Computed values

PBEsol+SOC predicts that URb2F6 (space group P-62m) has a total magnetic moment per atom of 0.18 μB/atom.

HSE06 gives FeLa2O4 (space group Fmmm) a total magnetic moment per atom of 0.57 μB/atom.

HSE03 predicts that AlNi6Co5 (space group Immm) has a total magnetic moment per atom of 1.12 μB/atom.

r2SCAN gives Mn2CoFe3 (space group C2/m) a total magnetic moment per atom of 2.49 μB/atom.